Simulation summary

Within LAK + Boltzmann transport with a constant mean free path, SrAu2Si2 (space group I4/mmm) (r2SCAN structure) (remark: the same calculation in r2SCAN missed its lab check) is found to have an ordinary low-field Hall coefficient R_H for B ∥ a at 295 K (negative for electrons) of 0.302 ×10⁻¹⁰ m³/C, an ordinary Hall resistivity per unit field ρ_H/B at 295 K for weak B along c (negative for electron-like conduction) of -1.15 ×10⁻¹⁰ m³/C and a directionally averaged low-field Hall coefficient R_0 at T = 295 K of -0.182 ×10⁻¹⁰ m³/C.
Within r²SCAN+SOC + Boltzmann transport with a constant relaxation time, CaRu2P2 (space group I4/mmm) (r2SCAN structure) (remark: the same calculation in r2SCAN missed its lab check on Hall coefficients for a constant mean free path) is found to have an ordinary low-field Hall coefficient R_H for B ∥ a at 295 K (negative for electrons) of 3.36 ×10⁻¹⁰ m³/C, an ordinary Hall resistivity per unit field ρ_H/B at 295 K for weak B along c (negative for electron-like conduction) of -1.55 ×10⁻¹⁰ m³/C and a directionally averaged low-field Hall coefficient R_0 at T = 295 K of 1.72 ×10⁻¹⁰ m³/C.
Within PBEsol + Boltzmann transport with a constant mean free path, tetragonal W5Si3 (r2SCAN structure) (remark: the same calculation in r2SCAN missed its lab check; a component's sign depends on the scattering that is assumed) is found to have an ordinary low-field Hall coefficient R_H for B ∥ a at 295 K (negative for electrons) of -4.49 ×10⁻¹⁰ m³/C, an ordinary Hall resistivity per unit field ρ_H/B at 295 K for weak B along c (negative for electron-like conduction) of -0.950 ×10⁻¹⁰ m³/C and a directionally averaged low-field Hall coefficient R_0 at T = 295 K of -3.31 ×10⁻¹⁰ m³/C.
Within r²SCAN+SOC + Boltzmann transport with a constant relaxation time, rock-salt LaTe (space group Fm-3m) (r2SCAN structure) (remark: the same calculation in r2SCAN missed its lab check on Hall coefficients for a constant mean free path; without dispersion, so weakly bound layers or chains may lie too far apart) is found to have a low-field Hall coefficient R_0 at T = 295 K of -3.69 ×10⁻¹⁰ m³/C.
B11 TiCu (r2SCAN structure) was studied in PBEsol + Boltzmann transport with a constant mean free path (remark: the same calculation in r2SCAN missed its lab check; a component's sign depends on the scattering that is assumed), where its ordinary low-field Hall coefficient R_H for B ∥ a at 295 K (negative for electrons) equals 1.28 ×10⁻¹⁰ m³/C, its ordinary Hall resistivity per unit field ρ_H/B at 295 K for weak B along c (negative for electron-like conduction) equals -0.103 ×10⁻¹⁰ m³/C and its directionally averaged low-field Hall coefficient R_0 at T = 295 K equals 0.817 ×10⁻¹⁰ m³/C.
Within r²SCAN + Boltzmann transport with a constant relaxation time, Mg3Ni2Ga (space group Fd-3m) (r2SCAN structure) (remark: this method missed its lab check on Hall coefficients for a constant mean free path) is found to have a low-field Hall coefficient R_0 at T = 295 K of -0.130 ×10⁻¹⁰ m³/C.
Within LAK + Boltzmann transport with a constant relaxation time, L21 Pd2HfAl (r2SCAN structure) (remark: the same calculation in r2SCAN missed its lab check on Hall coefficients for a constant mean free path; the lattice has imaginary phonons at 295 K in one or more functionals) is found to have a low-field Hall coefficient R_0 at T = 295 K of 0.672 ×10⁻¹⁰ m³/C.
Within r²SCAN + Boltzmann transport with a constant mean free path, Heusler LiRhGa2 (r2SCAN structure) (remark: this method missed its lab check) is found to have a low-field Hall coefficient R_0 at T = 295 K of 0.568 ×10⁻¹⁰ m³/C.